Calculated properties

Formula; Case; Functional; Remark; Result
oxidative attack of HO2⁻ on the Si–Si bond of the SiHF2–SiH3 cluster model of Si in water; stepwise oxidative pathway, 1 M etchant, 3 added explicit waters; DLPNO-CCSD(T)/CBS//B3LYP-D4 plus ωB97M-V/SMD solvation; "this method missed its lab check; the change with temperature is unreliable; another path, with a much lower barrier, may be taken instead"; lg(k/s⁻¹) per bond from Eyring theory at 80 °C and c(etchant) = 1 mol/L 7.6
low-density amorphous InGaZnO4 (5.24 g/cm³); "In atom (neighbours O at 2.01, 2.04, 2.11 and 2.12 Å; nearest metal Ga at 3.05 Å; 2.68 Å from the defect) at an O vacancy (charge +1; the missing O was bonded to 1 In, 2 Ga and 1 Zn; nearest metals Ga at 1.8 Å, Ga at 1.9 Å, In at 2.7 Å, Zn at 2.9 Å and Zn at 3.7 Å)"; LAK on r2SCAN geometries; "a learned potential made the glass; this form is never the stable one in HSE06"; "s-channel spin population in the atom's projector augmented-wave sphere -0.003 electrons; p contribution to the atom's net spin in its projector augmented-wave (PAW) sphere -0.003 electrons; d-orbital spin population in the atom's PAW sphere 0.002 electrons"
bond-breaking step that turns adsorbed SiI4 into adsorbed SiI3 plus iodine adatom on Co/Si-terminated CoSi(100); -; r2SCAN+rVV10//rev-vdW-DF2; "the same calculation in rev-vdW-DF2 missed its lab check; an adsorbate has partly split; the slab's lower magnetic state isn't used; further bonds break past the saddle"; Ea from the adsorbed reactant 0.03 eV
pseudomorphic Ni film on Mo(100); -; r2SCAN+rVV10; "this method missed its lab check on wetting; the slab's magnetism may be an artefact"; "energy change per atom on transferring metal from its unstrained bulk to monolayer 1 (negative when it wets) -0.32 eV; differential formation energy per atom of monolayer 2 (reference: unstrained bulk metal) 0.05 eV; differential formation energy per atom of monolayer 3 (reference: unstrained bulk metal) 0.32 eV; formation energy of the first monolayer per unit area, from the bulk metal and the bare substrate -0.52 J/m²; mean adatom binding energy in the first ML, gas-phase atom reference (positive = bound) 5.17 eV; energy per atom for the first ML to go subsurface, under the outermost substrate layer 0.69 eV"